Calculated properties

[r2SCAN+rVV10] ZrNb2O6 [P42/mnm], spin-restricted: calculated minimum vertical gap between the valence and conduction bands = 0.23 eV
[r2SCAN] YNiIn2 [Cmcm], (010) slab, spin-restricted: WF = 3.23 eV
[r2SCAN+rVV10] Rb2BaO2 [P21/c]: crystallographic density Dx = 4.51 g/cc, energy relative to the most stable decomposition products = 33 meV/atom, cohesive energy (E_coh) = 3.69 eV atom⁻¹
[r2SCAN+D4] ZrB (zirconium monoboride) [R-3m]: bulk modulus = 159 GPa
[r2SCAN] Mg2TiO4 [C2/m]: calculated minimum vertical gap between the valence and conduction bands = 3.11 eV
[r2SCAN] Mg2Ge2AsP3 [C2], (100) slab: surface energy per unit area = 0.89 J/m^2
[HSEsol] CsMg4P3 [P4/mmm]: ion-clamped dielectric constant = 5.96, lowest optical phonon frequency at Γ = 41 cm-1, highest optical phonon frequency for q → 0 including the nonanalytic term = 411 cm-1
[PBEsol, with HSE06's band energies] InGeSe3 [P-31m]: weighted electron mobility μ(m*_DOS/me)^(3/2) = 28 cm²/(V s), electron mobility along the c axis of a tetragonal, trigonal or hexagonal crystal = 360 cm²/(V s)